Calculated properties

Formula & Symmetry & Case & Method & Remark & Result \\
\hline
2H-MoTe2 (P63/mmc) with Ta on 2% of the Mo sites (2.6×10²⁰ cm⁻³) & - & bulk layered crystal, periodic array of neutral dopants, at the undoped r2SCAN+rVV10 lattice, no spin-orbit coupling & TASK on r2SCAN+rVV10 geometries & not checked against measurements & energy of the conduction valley at K relative to the band edge in the undoped host 0.026 eV; doping-induced change in the K conduction-valley energy relative to the CBM 0.006 eV; energy depth of the K valence valley under the valence band edge, undoped host 0.038 eV; doping-induced change in the depth of the K valence valley below the VBM -0.015 eV \\
monoclinic HfO$_{2}$ & P2$_{1}$/c & Ba–F complex (Ba$_{\mathrm{Hf}}$–F$_{\mathrm{O}}$), charge 0, spin 1/2, on the O site with 3 Hf at a mean 2.08 Å, about C1 symmetry, nucleus: Ba with 1 F at 2.40 Å and 7 O at 2.40 to 3.25 Å, part of the defect, 4.43 Å from the atom with the most spin & HSE06 hybrid DFT & this charge is never the stable one & C$_{Q}$(¹³⁷Ba) -114 MHz; η 0.54; spin-up minus spin-down electron count in the atom's Voronoi cell 0.023 electrons; s-orbital spin population in the atom's PAW sphere 0.002 electrons; p contribution to the site's PAW-sphere spin magnetisation 0.015 electrons; d-projected spin magnetization within the atom's PAW sphere 0.009 electrons \\
uncovered (110) face of molybdenum & - & band of the C-H stretch of CH3 bonded to Ga and Mo (the lower in wavenumber of 2 such; one mode per cell) at the reacting site after the step GaMe3 → GaMe2* + Me*, slab model with a cell area of 1.1 nm² & DFT (PBEsol) & the product may have lower forms & mean internuclear distance r of the bonds taking part in the stretch 1.134 Å \\
HfZrO4 & Pc & F on O's site next to W on Hf's site, polar orthorhombic phase, Hf and Zr in alternate (001) planes, charge -1, spin 1, on the O site with 2 Hf and 1 Zr at a mean 2.11 Å, about C1 symmetry, nucleus: Hf with 7 O at 2.06 to 2.21 Å, 3.18 Å from the atom with the most spin & HSE06 hybrid DFT & - & spin-up minus spin-down electron count in the atom's Voronoi cell 0.030 electrons; d-projected spin magnetization within the atom's PAW sphere 0.024 electrons \\